Simulation summary

## ZrRuAg2 (P4/mmm, #123)
PET-OMat-S (machine-learned potential) results
elastic tensor component C44: 74.33 GPa
ν_VRH: 0.316
polycrystalline longitudinal elastic wave velocity vl: 4.789 km s⁻¹
isotropic aggregate VS: 2.482 km s⁻¹
Debye temperature derived from elastic moduli: 320.5 K

## Rb5NaO2Te (P4/mmm, #123)
SevenNet-l3i5 (machine-learned potential) results
elastic tensor component C44: 6.79 GPa
ν_VRH: 0.301
polycrystalline longitudinal elastic wave velocity vl: 2.912 km s⁻¹
isotropic aggregate VS: 1.555 km s⁻¹
Debye temperature derived from elastic moduli: 156.2 K

## Pt5AlSn (P4/mmm, #123)
PET-OMat-S (machine-learned potential) results
elastic tensor component C44: 78.41 GPa
ν_VRH: 0.332
polycrystalline longitudinal elastic wave velocity vl: 4.053 km s⁻¹
isotropic aggregate VS: 2.031 km s⁻¹
Debye temperature derived from elastic moduli: 263.1 K

## NbMo4Pt2Al (P-4m2, #115)
MACE-MPA-0 (machine-learned potential) results
elastic tensor component C44: 58.17 GPa
ν_VRH: 0.380
polycrystalline longitudinal elastic wave velocity vl: 5.828 km s⁻¹
isotropic aggregate VS: 2.565 km s⁻¹
Debye temperature derived from elastic moduli: 343.7 K

## Na2CoSnI6 (R3, #146)
MACE-MPA-0 (machine-learned potential) results
elastic tensor component C44: 7.13 GPa
ν_VRH: 0.328
polycrystalline longitudinal elastic wave velocity vl: 2.483 km s⁻¹
isotropic aggregate VS: 1.255 km s⁻¹
Debye temperature derived from elastic moduli: 126.1 K

## CdHfAs2 (R-3m, #166)
SevenNet-l3i5 (machine-learned potential) results
elastic tensor component C44: 10.76 GPa
ν_VRH: 0.382
polycrystalline longitudinal elastic wave velocity vl: 3.333 km s⁻¹
isotropic aggregate VS: 1.456 km s⁻¹
Debye temperature derived from elastic moduli: 174.3 K

## In2B4P3Sb3 (P3m1, #156)
PBEsol results
elastic tensor component C44: 44.13 GPa
ν_VRH: 0.250
calculated Vickers hardness (empirical relation): 7.948 GPa
polycrystalline longitudinal elastic wave velocity vl: 5.454 km s⁻¹
isotropic aggregate VS: 3.151 km s⁻¹
Debye temperature derived from elastic moduli: 389.7 K

## Cd3Mg2SeTe4 (R3m)
PET-OMat-S (machine-learned potential) results
elastic tensor component C44: 10.05 GPa
ν_VRH: 0.347
polycrystalline longitudinal elastic wave velocity vl: 3.311 km s⁻¹
isotropic aggregate VS: 1.602 km s⁻¹
Debye temperature derived from elastic moduli: 165.0 K

## TaIrRhZn (I-4m2, #119)
PET-OMat-S (machine-learned potential) results
elastic tensor component C44: 113.4 GPa
ν_VRH: 0.333
polycrystalline longitudinal elastic wave velocity vl: 4.792 km s⁻¹
isotropic aggregate VS: 2.399 km s⁻¹
Debye temperature derived from elastic moduli: 324.8 K

## TaTi2Mo5 (I4/mmm, #139)
EAM (force field) results
elastic tensor component C44: 102.2 GPa
ν_VRH: 0.303
polycrystalline longitudinal elastic wave velocity vl: 5.884 km s⁻¹
isotropic aggregate VS: 3.130 km s⁻¹
Debye temperature derived from elastic moduli: 411.2 K

## GaB3N3P (R3m, #160)
PBEsol results
elastic tensor component C44: 121.6 GPa
ν_VRH: 0.245
polycrystalline longitudinal elastic wave velocity vl: 9.879 km s⁻¹
isotropic aggregate VS: 5.741 km s⁻¹
Debye temperature derived from elastic moduli: 924.5 K

## B5PAsSb3 (R3m, #160)
SevenNet-0 (machine-learned potential) results
elastic tensor component C44: 42.16 GPa
ν_VRH: 0.335
calculated Vickers hardness (empirical relation): 7.085 GPa
polycrystalline longitudinal elastic wave velocity vl: 5.941 km s⁻¹
isotropic aggregate VS: 2.959 km s⁻¹
Debye temperature derived from elastic moduli: 390.1 K

## RhAlF6 (R-3, #148)
PET-OMat-S (machine-learned potential) results
elastic tensor component C44: 72.65 GPa
ν_VRH: 0.128
polycrystalline longitudinal elastic wave velocity vl: 4.996 km s⁻¹
isotropic aggregate VS: 3.264 km s⁻¹
Debye temperature derived from elastic moduli: 467.6 K

## CaRu2O6 (P-31m, #162)
MACE-MPA-0 (machine-learned potential) results
elastic tensor component C44: 23.16 GPa
ν_VRH: 0.308
polycrystalline longitudinal elastic wave velocity vl: 4.785 km s⁻¹
isotropic aggregate VS: 2.522 km s⁻¹
Debye temperature derived from elastic moduli: 354.6 K

## Ni3Zn3Ge (R-3m, #166)
HSE06 results
elastic tensor component C44: 41.00 GPa
ν_VRH: 0.357
polycrystalline longitudinal elastic wave velocity vl: 4.901 km s⁻¹
isotropic aggregate VS: 2.312 km s⁻¹
Debye temperature derived from elastic moduli: 328.0 K

## MgZnSi (P-62m, #189)
PET-OMAD-S (machine-learned potential) results
elastic tensor component C44: 26.23 GPa
ν_VRH: 0.313
polycrystalline longitudinal elastic wave velocity vl: 5.337 km s⁻¹
isotropic aggregate VS: 2.784 km s⁻¹
Debye temperature derived from elastic moduli: 364.4 K

## Hf3TaC4 (P4/mmm, #123)
PET-MAD-S 1.6 (machine-learned potential) results
elastic tensor component C44: 137.3 GPa
ν_VRH: 0.205
polycrystalline longitudinal elastic wave velocity vl: 5.876 km s⁻¹
isotropic aggregate VS: 3.579 km s⁻¹
Debye temperature derived from elastic moduli: 512.9 K

## ZrTi3C2S2 (P3m1)
SevenNet-0 (machine-learned potential) results
elastic tensor component C44: 103.0 GPa
ν_VRH: 0.289
polycrystalline longitudinal elastic wave velocity vl: 7.512 km s⁻¹
isotropic aggregate VS: 4.093 km s⁻¹
Debye temperature derived from elastic moduli: 573.8 K

## Li5Cd4 (P-3m1, #164)
MACE-MPA-0 (machine-learned potential) results
elastic tensor component C44: 13.45 GPa
ν_VRH: 0.249
polycrystalline longitudinal elastic wave velocity vl: 3.240 km s⁻¹
isotropic aggregate VS: 1.872 km s⁻¹
Debye temperature derived from elastic moduli: 232.2 K

## Nb2Mo3Al (R-3m, #166)
PET-OMat-S (machine-learned potential) results
elastic tensor component C44: 75.52 GPa
ν_VRH: 0.310
polycrystalline longitudinal elastic wave velocity vl: 6.115 km s⁻¹
isotropic aggregate VS: 3.211 km s⁻¹
Debye temperature derived from elastic moduli: 417.0 K

## ordered In0.5Al0.5TiSb2 (R3m, #160)
SevenNet-0 (machine-learned potential) results
elastic tensor component C44: 5.30 GPa
ν_VRH: 0.454
polycrystalline longitudinal elastic wave velocity vl: 3.101 km s⁻¹
isotropic aggregate VS: 0.902 km s⁻¹
Debye temperature derived from elastic moduli: 99.54 K

## ZrRu4Zn2Ge (P4/mmm, #123)
PET-OMat-S (machine-learned potential) results
elastic tensor component C44: 92.64 GPa
ν_VRH: 0.310
polycrystalline longitudinal elastic wave velocity vl: 5.467 km s⁻¹
isotropic aggregate VS: 2.868 km s⁻¹
Debye temperature derived from elastic moduli: 390.1 K

## ordered Ta0.5Nb0.5W2Mo (P-4m2, #115)
PET-MAD-S 1.6 (machine-learned potential) results
elastic tensor component C44: 99.69 GPa
ν_VRH: 0.287
polycrystalline longitudinal elastic wave velocity vl: 4.662 km s⁻¹
isotropic aggregate VS: 2.547 km s⁻¹
Debye temperature derived from elastic moduli: 333.0 K

## Cs2CuAuBr6 (I4/mmm, #139)
MACE-MPA-0 (machine-learned potential) results
elastic tensor component C44: 2.94 GPa
ν_VRH: 0.313
polycrystalline longitudinal elastic wave velocity vl: 1.982 km s⁻¹
isotropic aggregate VS: 1.033 km s⁻¹
Debye temperature derived from elastic moduli: 104.4 K

## ordered Mg0.2Cd0.8Se (I-4, #82)
PET-OMAD-S+D3(BJ) (machine-learned potential) results
elastic tensor component C44: 19.53 GPa
maximum phonon frequency at Γ (simulation cell): 288.3 1/cm
ν_VRH: 0.392
polycrystalline longitudinal elastic wave velocity vl: 3.659 km s⁻¹
isotropic aggregate VS: 1.545 km s⁻¹
Debye temperature derived from elastic moduli: 173.7 K

## NiAu2Zn (Fm-3m, #225)
HSE06 results
elastic tensor component C44: 79.18 GPa
ν_VRH: 0.422

## Ta3Mo5 (P4mm, #99)
PET-MAD-S 1.6 (machine-learned potential) results
elastic tensor component C44: 85.00 GPa
ν_VRH: 0.279
polycrystalline longitudinal elastic wave velocity vl: 4.815 km s⁻¹
isotropic aggregate VS: 2.665 km s⁻¹
Debye temperature derived from elastic moduli: 346.7 K

## Nb2ReZn (P4/mmm, #123)
PET-OMat-S (machine-learned potential) results
elastic tensor component C44: 91.16 GPa
ν_VRH: 0.339
polycrystalline longitudinal elastic wave velocity vl: 4.914 km s⁻¹
isotropic aggregate VS: 2.424 km s⁻¹
Debye temperature derived from elastic moduli: 318.2 K

## Mg2Sc2Rh3 (R-3m, #166)
PET-MAD-S 1.6 (machine-learned potential) results
elastic tensor component C44: 32.68 GPa
ν_VRH: 0.336
polycrystalline longitudinal elastic wave velocity vl: 4.950 km s⁻¹
isotropic aggregate VS: 2.462 km s⁻¹
Debye temperature derived from elastic moduli: 315.2 K

## SrMn2F6 (P-31m, #162)
HSE06 results
elastic tensor component C44: 35.04 GPa
largest local magnetic moment (spin contribution): 4.471 μB
ν_VRH: 0.332
polycrystalline longitudinal elastic wave velocity vl: 5.098 km s⁻¹
isotropic aggregate VS: 2.557 km s⁻¹
Debye temperature derived from elastic moduli: 343.0 K

## Cs2ZrBr5I (I4mm, #107)
SevenNet-l3i5 (machine-learned potential) results
elastic tensor component C44: 4.81 GPa
ν_VRH: 0.304
polycrystalline longitudinal elastic wave velocity vl: 1.883 km s⁻¹
isotropic aggregate VS: 1.000 km s⁻¹
Debye temperature derived from elastic moduli: 96.55 K

## Ga3B2NP4 (R3m, #160)
PET-MAD-S 1.6 (machine-learned potential) results
elastic tensor component C44: 79.62 GPa
ν_VRH: 0.219
calculated Vickers hardness (empirical relation): 12.69 GPa
polycrystalline longitudinal elastic wave velocity vl: 7.512 km s⁻¹
isotropic aggregate VS: 4.507 km s⁻¹
Debye temperature derived from elastic moduli: 604.6 K